Calculated properties

surface-fluorinated (-111)-oriented monoclinic HfO2 (fluorine areal density 18.3 nm⁻²), N atom (bonded to H, N and C) of intact adsorbed benzotriazole, surface coverage 0.76 nm⁻² by r²SCAN ΔSCF on r²SCAN+rVV10 geometries (remark: its lab check passed, but had no case like this; the surface is metastable, as it has a lower form; a bond of the surface opens) -> N 1s core ionization energy (relative to the vacuum level of the surface with no adsorbate, calibrated using one experimental peak) 408.49 eV
pristine TiN (100) facet, N atom (in C6H14N; bonded to 2 C, and to Ti of the surface) of the adsorbed product of the step SiH3(NiPr2) → SiH3* + NiPr2*, surface coverage 0.86 nm⁻² by RPBE ΔSCF on r²SCAN+rVV10 geometries (remark: its lab check passed, but had no case like this; the product may have lower forms) -> N 1s binding energy (referenced to the Fermi level, calibrated to one measured line) 397.61 eV, N 1s binding energy shift relative to the substrate peak 0.39 eV